{"formula": "NaTl2MoCl6", "sg": "R-3m", "xc": "r2SCAN+U+rVV10", "maximum spin moment within an atomic sphere [μB]": 2.14}
{"formula": "ZnMn2O4", "sg": "No. 141", "xc": "r2SCAN+U", "single-crystal elastic constant C11 [GPa]": 307, "single-crystal elastic constant C12 [GPa]": 91.9, "single-crystal elastic constant C13 [GPa]": 113, "single-crystal elastic constant C33 [GPa]": 192, "single-crystal elastic constant C44 [GPa]": 67.4, "single-crystal elastic constant C66 [GPa]": 39.5}
{"formula": "ordered Rb1.5K0.5AuH3", "sg": "No. 164", "xc": "DFT (r2SCAN)", "electron density-of-states effective mass [m_0]": 1.9, "N_c at room temperature [cm⁻³]": 6.7e+19, "E_CB2 − E_CB1 [eV]": 0.91, "effective hole mass [m_0]": 4.3, "hole DOS effective mass [m_0]": 8.4, "effective density of states in the valence band at room temperature [cm⁻³]": 6.1e+20}
{"formula": "Ti8Sn4ON3", "sg": "No. 164", "xc": "DFT (r2SCAN)", "reflectivity at 450 nm [%]": 48, "reflectivity at 550 nm [%]": 55, "reflectivity at 633 nm [%]": 53, "reflectivity at 650 nm [%]": 53}
{"formula": "BaAgCmSe3", "sg": "No. 63", "xc": "r2SCAN+rVV10", "average Bader charge of Ag [e]": 0.13, "average Bader charge of Ba [e]": 1.46, "mean net atomic charge of curium from Bader analysis [e]": 1.76, "average Bader charge of Se [e]": -1.12}
{"formula": "Li3YBr6", "sg": "No. 5", "xc": "r2SCAN+rVV10", "electric field gradient V_zz at Y [×10²¹ V/m²]": 1.25, "EFG asymmetry (Y)": 0.42}
{"formula": "SrAg2GeS4", "sg": "No. 23", "xc": "DFT (r2SCAN)", "electron density-of-states effective mass [m_0]": 0.28, "N_c at room temperature [cm⁻³]": 3.8e+18, "E_CB2 − E_CB1 [eV]": 1.47, "effective hole mass [m_0]": 0.46, "hole DOS effective mass [m_0]": 0.48, "effective density of states in the valence band at room temperature [cm⁻³]": 8.4e+18}
{"formula": "Ca3Pd2Al9", "sg": "No. 71", "xc": "DFT (r2SCAN)", "interband contribution to ε_2 at 3 eV": 14, "interband contribution to ε_2 at 5 eV": 5.5}
{"formula": "Sc5Mg5Ag2", "sg": "No. 12", "xc": "DFT (r2SCAN)", "electric field gradient V_zz at Ag [×10²¹ V/m²]": 13.5, "EFG asymmetry (Ag)": 0.01}
{"formula": "La2RhIr3P4", "sg": "No. 115", "xc": "DFT (r2SCAN)", "La 5d contribution to N(E_F) in states per eV per La atom": 0.51, "La 4f contribution to N(E_F) in states per eV per La atom": 0.098, "Rh 4d contribution to N(E_F) in states per eV per Rh atom": 0.87, "Ir 5d contribution to N(E_F) in states per eV per Ir atom": 0.44, "P 3p contribution to N(E_F) in states per eV per P atom": 0.27}
{"formula": "C6H8AgIN2", "sg": "No. 2", "xc": "r2SCAN+rVV10", "⟨V_Bader⟩(Ag) [Å3]": 21.5, "⟨V_Bader⟩(C) [Å3]": 9.9, "⟨V_Bader⟩(N) [Å3]": 14.6, "⟨V_Bader⟩(H) [Å3]": 6.3, "⟨V_Bader⟩(I) [Å3]": 45.9}
{"formula": "Fe2Pd3Cu", "sg": "No. 123", "xc": "DFT (r2SCAN)", "bare intraband plasma frequency ħω_p [eV]": 6.34, "lowest bare plasma energy over all polarisations [eV]": 6.06, "−Re(ε)/Im(ε) at a wavelength of 633 nm": 0.28, "absorptance averaged over the solar spectrum in the opaque limit [%]": 34, "visible transmittance T_vis at a film thickness of 10 nm [%]": 20, "bandwidth of hyperbolic dispersion [eV]": 0.00}